DFT results

According to transition-state theory on r²SCAN+rVV10, HfCl4 adsorbed on a full inhibitor layer of 1,3-dimethylimidazol-2-ylidene (bound by IMe → C5H7N2* + ½ H2; 3.4 per nm²) on bare W(110) (1.48 nm² cell, gas at 10 Pa) (remark: not checked against measurements; with estimated vibrations) has a log10 of the equilibrium site occupancy (fraction of sites) by the intact molecule at 250 °C, neglecting reactions of -6.7.

According to transition-state theory on r²SCAN+rVV10, MoCl5 adsorbed on a full inhibitor layer of HCOOH (bound by HCOOH + OH* → CHO2* + H2O; 4.1 per nm²), less one molecule per cell, on OH-terminated amorphous SiO2 (4.1 OH nm⁻²) (1.45 nm² slab cell, gas phase at 10 Pa) (remark: not checked against measurements; one patch of a glass that a learned potential made; the slab has a lower form; with estimated vibrations) has a log10 of the equilibrium site occupancy (fraction of sites) by the intact molecule at 400 °C, neglecting reactions of -6.7.

According to transition-state theory on optB88-vdW//r²SCAN+rVV10, isopropoxodimethylaluminium adsorbed on a full inhibitor layer of acetic acid (bound by AcOH → C2H3O2* + ½ H2; 7.6 per nm²), less one molecule per cell, on clean Ru(0001) surface (1.57 nm² slab cell, gas phase at 10 Pa) (remark: not checked against measurements; the inhibitors move aside, over an unknown barrier; with estimated vibrations) has a log10 of the equilibrium site occupancy (fraction of sites) by the intact molecule at 250 °C, neglecting reactions of -6.2.

At the transition-state theory on rev-vdW-DF2//r²SCAN+rVV10 level, MoOCl4 adsorbed on a full inhibitor layer of trimethoxy(propyl)silane (bound by Si(nPr)(OMe)3 → SiC5H13O2* + CH2O* + ½ H2; 2.0 per nm²), less one molecule per cell, on clean Mo(110) surface (1.54 nm² slab cell, gas phase at 10 Pa) (remark: not checked against measurements; its electronic state is in doubt; with estimated vibrations) shows a log10 of the equilibrium site occupancy (fraction of sites) by the intact molecule at 400 °C, neglecting reactions of 0.0.

At the transition-state theory on rev-vdW-DF2//r²SCAN+rVV10 level, bis(ethylcyclopentadienyl)ruthenium adsorbed on a full inhibitor layer of 1,2,4-triazole (bound by triazole → C2H2N3* + ½ H2; 5.6 per nm²) on bare TiN(100) (1.78 nm² cell, gas at 10 Pa) (remark: not checked against measurements; with estimated vibrations) shows a log10 of the equilibrium site occupancy (fraction of sites) by the intact molecule at 250 °C, neglecting reactions of -6.1.

According to transition-state theory on optB88-vdW//r²SCAN+rVV10, MoCl5 adsorbed on a full inhibitor layer of butanoic acid (bound by nPrCOOH + NH2* → C4H7O2* + NH3; 4.3 per nm²), less one molecule per cell, on amorphous Si3N4 surface with 4.3 NH2 nm⁻² and 4.3 NH nm⁻² (1.16 nm² slab cell, gas phase at 10 Pa) (remark: not checked against measurements; one patch of a glass that a learned potential made; the slab has a lower form; with estimated vibrations) has a log10 of the equilibrium site occupancy (fraction of sites) by the intact molecule at 400 °C, neglecting reactions of -7.1.

According to transition-state theory on HSE06-D3(BJ)//r²SCAN+rVV10, tricarbonyl(1,3-cyclohexadiene)ruthenium adsorbed on OH-terminated amorphous HfO2 (6.7 OH nm⁻²) (1.19 nm² slab cell, gas phase at 10 Pa) (remark: not checked against measurements; one patch of a glass that a learned potential made) has a log10 of the equilibrium site occupancy (fraction of sites) by the intact molecule at 250 °C, neglecting reactions of -2.7.

At the transition-state theory on optB88-vdW//r²SCAN+rVV10 level, tetrakis(dimethylamido)hafnium adsorbed on a full inhibitor layer of butanethiol (bound by BuSH + OH* → C4H9S* + H2O; 2.7 per nm²), less one molecule per cell, on OH-terminated amorphous TiO2 (4.1 OH nm⁻²) (1.46 nm² slab cell, gas phase at 10 Pa) (remark: not checked against measurements; one patch of a glass that a learned potential made; with estimated vibrations) shows a log10 of the equilibrium site occupancy (fraction of sites) by the intact molecule at 250 °C, neglecting reactions of -0.4.

According to transition-state theory on optB88-vdW//r²SCAN+rVV10, RuO4 adsorbed on a full inhibitor layer of aniline (bound by aniline → C6H6N* + ½ H2; 5.4 per nm²) on clean Cu(111) surface (1.48 nm² slab cell, gas phase at 10 Pa) (remark: not checked against measurements; with estimated vibrations) has a log10 of the equilibrium site occupancy (fraction of sites) by the intact molecule at 250 °C, neglecting reactions of -5.9.

At the transition-state theory on r²SCAN+rVV10 level, Mo(C6H6)2 adsorbed on a full inhibitor layer of bis(dimethylamino)dimethylsilane (bound by SiMe2(NMe2)2 + H* → SiC4H12N* + C2H7N; 1.8 per nm²) on OH-terminated amorphous Al2O3 (7.2 OH nm⁻²) (1.11 nm² slab cell, gas phase at 10 Pa) (remark: not checked against measurements; a structure isn't fully relaxed; one patch of a glass that a learned potential made; the slab has a lower form; with estimated vibrations) shows a log10 of the equilibrium site occupancy (fraction of sites) by the intact molecule at 250 °C, neglecting reactions of -7.3.

According to transition-state theory on r²SCAN+rVV10, (cyclopentadienyl)trimethoxohafnium adsorbed on OH-terminated amorphous Ta2O5 (4.7 OH nm⁻²) (1.27 nm² slab cell, gas phase at 10 Pa) (remark: not checked against measurements; includes a rearrangement of the surface; one patch of a glass that a learned potential made; the slab has a lower form) has a log10 of the equilibrium site occupancy (fraction of sites) by the intact molecule at 250 °C, neglecting reactions of 0.0.